Computed values

r2SCAN run on YLaSi2 (Amm2) finished: electron-phonon coupling constant λ = 0.379, mean free path l_e of conduction electrons at 300 K = 4.578 nm
r2SCAN run on Nb2Ti2CN (Pm), same cell size and shape as Hf2Ti2CN finished: electron-phonon coupling constant λ = 0.524, mean free path l_e of conduction electrons at 300 K = 3.159 nm
r2SCAN run on Mg2Pd2Al (Immm) finished: electron-phonon coupling constant λ = 0.458, mean free path l_e of conduction electrons at 300 K = 9.973 nm
PBEsol run on Nb3Mo3NiAl (Pmm2) (remark: doubtful) finished: electron-phonon coupling constant λ = 1.161, mean free path l_e of conduction electrons at 300 K = 1.061 nm
r2SCAN run on Al (Fm-3m), +3.38% shear strain between [001] and [110] finished: electron-phonon coupling constant λ = 0.377, mean free path l_e of conduction electrons at 300 K = 27.04 nm [expt.: unstrained Al (fcc, Fm-3m): electron–phonon coupling constant = 0.381 (tunnelling spectroscopy)]
PBEsol run on Zr4C3N (Pm-3m) finished: electron-phonon coupling constant λ = 0.359, mean free path l_e of conduction electrons at 300 K = 10.57 nm
r2SCAN run on VW (Cmmm), same cell size and shape as TaW finished: electron-phonon coupling constant λ = 0.664, mean free path l_e of conduction electrons at 300 K = 4.366 nm
PBEsol run on Zr2CS MAX phase, (10-10) biaxial strain, ε_∥ = +3%, ε_⊥ = 0 finished: electron-phonon coupling constant λ = 0.150, mean free path l_e of conduction electrons at 300 K = 18.96 nm
PBEsol run on MgAgPdZn (F-43m), on the lattice of MgRhPdZn finished: electron-phonon coupling constant λ = 0.249, mean free path l_e of conduction electrons at 300 K = 20.04 nm
r2SCAN run on CoCuAl5 (Cm) finished: electron-phonon coupling constant λ = 0.408, mean free path l_e of conduction electrons at 300 K = 7.655 nm
r2SCAN run on Sc2IrAg (Fm-3m) finished: electron-phonon coupling constant λ = 0.237, mean free path l_e of conduction electrons at 300 K = 11.71 nm
r2SCAN run on Zr3Mo3C4 (C2) finished: electron-phonon coupling constant λ = 0.722, mean free path l_e of conduction electrons at 300 K = 1.889 nm
r2SCAN run on CaAlLaGa (F-43m) finished: electron-phonon coupling constant λ = 0.670, mean free path l_e of conduction electrons at 300 K = 3.819 nm
r2SCAN run on RuO2 (P42/mnm), biaxially strained by +3% in the (110) plane finished: electron-phonon coupling constant λ = 0.486, mean free path l_e of conduction electrons at 300 K = 5.440 nm
r2SCAN run on Cu (Fm-3m) finished: electron-phonon coupling constant λ = 0.126, mean free path l_e of conduction electrons at 300 K = 40.70 nm [expt.: electron–phonon coupling constant = 0.13 (tunnelling)]
r2SCAN run on NbZrW (Imma), same cell size and shape as NbVW finished: electron-phonon coupling constant λ = 0.492, mean free path l_e of conduction electrons at 300 K = 4.199 nm
r2SCAN run on ZrIn6 (Fm-3m) (remark: doubtful: two programs disagree under PBEsol) finished: electron-phonon coupling constant λ = 1.079
r2SCAN run on CaAgZnAl2 (Imm2), same cell size and shape as SrAgZnAl2 finished: electron-phonon coupling constant λ = 0.607, mean free path l_e of conduction electrons at 300 K = 6.221 nm
PBEsol run on ordered Hf0.5Zr0.5B2 (Pmmm) finished: electron-phonon coupling constant λ = 0.118, mean free path l_e of conduction electrons at 300 K = 48.99 nm
r2SCAN run on LaAuSi (Pmmm), same cell size and shape as LaZnSi finished: electron-phonon coupling constant λ = 0.497, mean free path l_e of conduction electrons at 300 K = 6.470 nm
PBEsol run on RuCu2 (Cmcm) finished: electron-phonon coupling constant λ = 0.298, mean free path l_e of conduction electrons at 300 K = 4.684 nm
r2SCAN run on TaNbPt (Fmmm) finished: electron-phonon coupling constant λ = 0.482, mean free path l_e of conduction electrons at 300 K = 3.572 nm
r2SCAN run on ordered Mg3Ga0.5Al0.5 (Amm2) finished: electron-phonon coupling constant λ = 0.534, mean free path l_e of conduction electrons at 300 K = 9.584 nm
r2SCAN run on TaPdCu4 (F-43m) finished: electron-phonon coupling constant λ = 0.555, mean free path l_e of conduction electrons at 300 K = 2.816 nm
PBEsol run on MoIr (Amm2) finished: electron-phonon coupling constant λ = 0.628, mean free path l_e of conduction electrons at 300 K = 4.452 nm
r2SCAN run on ScTi2N2 (Immm) finished: electron-phonon coupling constant λ = 0.549, mean free path l_e of conduction electrons at 300 K = 5.478 nm
r2SCAN run on Ba2GaSn (Amm2) (remark: doubtful) finished: electron-phonon coupling constant λ = 0.847, mean free path l_e of conduction electrons at 300 K = 1.717 nm
r2SCAN run on Ti2MoPd (Fm-3m) finished: electron-phonon coupling constant λ = 0.130, mean free path l_e of conduction electrons at 300 K = 15.18 nm
r2SCAN run on NbW2MoC4 (Cmm2) finished: electron-phonon coupling constant λ = 0.419, mean free path l_e of conduction electrons at 300 K = 8.095 nm
PBEsol run on B2 YCd finished: electron-phonon coupling constant λ = 0.426, mean free path l_e of conduction electrons at 300 K = 3.164 nm
r2SCAN run on HfTaNbC3 (P3m1), biaxially strained by -1.2% in the (11-20) plane finished: electron-phonon coupling constant λ = 0.625, mean free path l_e of conduction electrons at 300 K = 5.427 nm
PBEsol run on Ti3Nb (Cmcm) (remark: doubtful) finished: electron-phonon coupling constant λ = 0.849, mean free path l_e of conduction electrons at 300 K = 1.490 nm